Simulation summary

DFT-PBEsol predicts that an ordered alloy with gallium at a site fraction x = 1/8 on the aluminum sublattice of AlN (P6_3mc) (WZ structure, P3m1 Al7GaN8 cell, charge state q = 0, (10-10)[-12-10] shear loading, other σij = 0) (remark: not checked against measurements; earlier instabilities weren't tested) has an ideal shear strength (first maximum of the true stress) of 17.3 GPa, an engineering shear strain at peak shear stress of 22.5 % and a Δτ_ideal/τ_ideal(pure host) of 2.8 %.